Calculated properties

Li4GeIrO6 [C2] | r²SCAN | avg. Bader charge (Li) 0.90 e | avg. Bader charge (Ge) 2.46 e | avg. Bader charge (Ir) 1.68 e | avg. Bader charge (O) -1.29 e
Sr3Pd7B2 [R-3m] | r²SCAN | avg. Bader charge (Sr) 1.33 e | avg. Bader charge (Pd) -0.59 e | avg. Bader charge (B) 0.08 e
La2YZnO [P4/mmm] | r²SCAN | avg. Bader charge (La) 1.00 e | avg. Bader charge (Y) 1.17 e | avg. Bader charge (Zn) -1.64 e | avg. Bader charge (O) -1.53 e
LaZn2Al2 [P4/nmm] | r²SCAN | avg. Bader charge (La) 1.40 e | avg. Bader charge (Zn) -1.32 e | avg. Bader charge (Al) 0.61 e
Ca2AgZn2P3 [P63/mmc] | r²SCAN | avg. Bader charge (Ca) 1.45 e | avg. Bader charge (Ag) -0.27 e | avg. Bader charge (Zn) 0.63 e | avg. Bader charge (P) -1.30 e
Mg2PdF8 [C2/m] | r²SCAN | avg. Bader charge (Mg) 1.80 e | avg. Bader charge (Pd) 1.95 e | avg. Bader charge (F) -0.70 e
Hf3Ir6Si5 [Pmmn] | r²SCAN | avg. Bader charge (Hf) 1.86 e | avg. Bader charge (Ir) -1.61 e | avg. Bader charge (Si) 0.82 e
Ag2CuMnO4 [P2/m] | r²SCAN+U | avg. Bader charge (Ag) 0.54 e | avg. Bader charge (Cu) 1.26 e | avg. Bader charge (Mn) 1.99 e | avg. Bader charge (O) -1.08 e
C20H28Br2N8 [P-1] | r²SCAN+rVV10 | avg. Bader charge (C) 0.14 e | avg. Bader charge (H) 0.04 e | avg. Bader charge (N) -0.43 e | avg. Bader charge (Br) -0.19 e
face-centered cubic Nd | r²SCAN | avg. Bader charge (Nd) 0.03 e
Ni5Ir4Si4 [I4/m] | r²SCAN | avg. Bader charge (Ni) -0.09 e | avg. Bader charge (Ir) -1.13 e | avg. Bader charge (Si) 1.24 e
Co2N [Pnnm] | r²SCAN | avg. Bader charge (Co) 0.63 e | avg. Bader charge (N) -1.26 e
SrFe3Cl12 [R3c] | r²SCAN+U+rVV10 | avg. Bader charge (Sr) 1.64 e | avg. Bader charge (Fe) 1.60 e | avg. Bader charge (Cl) -0.54 e
La2ScHfAs4 [P2/m] | r²SCAN | avg. Bader charge (La) 1.58 e | avg. Bader charge (Sc) 1.67 e | avg. Bader charge (Hf) 1.84 e | avg. Bader charge (As) -1.67 e
VSnSb [Fddd] | r²SCAN | avg. Bader charge (V) 0.71 e | avg. Bader charge (Sn) -0.24 e | avg. Bader charge (Sb) -0.47 e
Sr2Pd4Al5 [Pnma] | r²SCAN | avg. Bader charge (Sr) 1.37 e | avg. Bader charge (Pd) -2.29 e | avg. Bader charge (Al) 1.28 e